DFT results

- Mo2S2SeTe, sheet, +0.8% biaxial strain in its plane: DFT-LDA (remark: doubtful) ionisation energy 5.92 eV
- SnS$_2$, free-standing 2D crystal: DFT-LDA ionisation energy 6.91 eV
- ZnSnSe$_2$, free-standing 2D crystal: HSE06@PBE (remark: doubtful) ionisation energy 5.81 eV
- AgAs2BiSe6, sheet: AM05 (remark: doubtful) ionisation energy 5.59 eV
- ordered PbSe$_{0.5}$Te$_{0.5}$, free-standing 2D crystal: vdW-DF3-opt2 (remark: doubtful) ionisation energy 4.67 eV
- ScSbSe3, sheet, -0.8% biaxial strain in its plane: LAK (remark: doubtful) ionisation energy 6.70 eV
- C$_3$NH$_5$Cl, free-standing 2D crystal: SCAN ionisation energy 7.04 eV
- ScSb$_3$Se$_4$Te$_2$, free-standing 2D crystal, +1% in-plane uniaxial strain perpendicular to the shortest lattice vector: HSE (remark: doubtful) ionisation energy 6.00 eV
- Sn$_2$HfS$_6$, free-standing 2D crystal, isotropic in-plane strain of +2.4%: HSE06@PBE ionisation energy 7.37 eV
- ordered SnSe$_{0.75}$Te$_{0.25}$, free-standing 2D crystal, with the lattice vectors of Ge$_4$Se$_3$Te: DFT-LDA (remark: doubtful: the cells may differ in a second way, such as a distortion that only some of them made, so their differences needn't come from the stated change) ionisation energy 3.92 eV
- CrOCl, sheet, -1% uniaxial strain in its plane, at right angles to a shortest lattice vector: PBEsol+U ionisation energy 6.80 eV
- YI$_3$, free-standing 2D crystal, with the lattice vectors of NpI$_3$: PBEsol+U ionisation energy 5.87 eV
- Sn$_3$TiSe$_8$, free-standing 2D crystal, -0.75% in-plane uniaxial strain perpendicular to the shortest lattice vector: r2SCAN+D3(BJ) ionisation energy 6.05 eV
- ScGeBiTe$_4$, free-standing 2D crystal: WC (remark: doubtful) ionisation energy 5.76 eV
- WS$_2$, free-standing 2D crystal, isotropic in-plane strain of -1%: HSE ionisation energy 6.21 eV
- Sn$_2$GeSe$_6$, free-standing 2D crystal: GGA-PBEsol ionisation energy 5.78 eV
- GeO, free-standing 2D crystal: r²SCAN ionisation energy 5.92 eV
- ordered W$_{0.5}$Mo$_{0.5}$O$_3$, free-standing 2D crystal, isotropic in-plane strain of +0.8%: GGA-PBEsol (remark: doubtful) ionisation energy 8.24 eV
- AgF, free-standing 2D crystal, isotropic in-plane strain of -1%: HSE ionisation energy 6.97 eV
- InS, free-standing 2D crystal: HSE06@PBE ionisation energy 6.85 eV
- LaI3, sheet: HISS ionisation energy 6.85 eV
- USbAsO6, sheet, +3% biaxial strain in its plane: GGA-PBEsol (remark: doubtful) ionisation energy 6.35 eV
- Sn$_2$HfSe$_6$, free-standing 2D crystal: r²SCAN ionisation energy 6.23 eV
- ordered TiS$_{0.5}$Se$_{1.5}$, free-standing 2D crystal, with the lattice vectors of Sn$_2$SSe$_3$: GGA-PBEsol (remark: doubtful: the cells may differ in a second way, such as a distortion that only some of them made, so their differences needn't come from the stated change) ionisation energy 5.78 eV
- CuCl$_2$, free-standing 2D crystal, +2.4% in-plane uniaxial strain perpendicular to the shortest lattice vector: r2SCAN+D4 ionisation energy 7.10 eV
- ordered Sn$_{0.5}$Si$_{0.5}$SSe, free-standing 2D crystal: DFT-LDA ionisation energy 6.10 eV
- Ge2Bi2Se5, sheet, -0.5% biaxial strain in its plane: HSE ionisation energy 5.82 eV
- BiOCl, free-standing 2D crystal: HSE06@PBE ionisation energy 8.15 eV
- PbFBr, sheet, on the lattice of PbFI: r²SCAN ionisation energy 7.45 eV
- ordered HfSe$_{0.75}$Te$_{1.25}$, free-standing 2D crystal, isotropic in-plane strain of +1.5%: r²SCAN (remark: doubtful) ionisation energy 5.08 eV
- Sb2Te3, sheet: r²SCAN ionisation energy 4.98 eV
- MoSnS$_4$, free-standing 2D crystal: HSE ionisation energy 6.04 eV